Calculated properties

| formula | case | functional | remark | result |
|---|---|---|---|---|
| C at the asymmetric 33.6° grain boundary (-2 -13 5)/(-3 -3 2) (Σ33) in bcc Mo | lowest arrangement found, 5.73 solute atoms per nm² | DFT-PBEsol | not checked against measurements; a lower structure may exist | segregation energy from its most stable site in bulk Mo (negative if bound) (mean per solute atom) -2.24 eV |
| isolated neutral Cd–Re atom pair | lowest electronic state found, classical scattering by the repulsive part of the potential, by centre-of-mass energy | scalar-relativistic r2SCAN | not checked against measurements | momentum-transfer cross section (at 100 eV) 5.42 Å²; momentum-transfer cross section (at 300 eV) 3.48 Å²; momentum-transfer cross section (at 1000 eV) 2.03 Å²; momentum-transfer cross section (at 3000 eV) 1.15 Å² |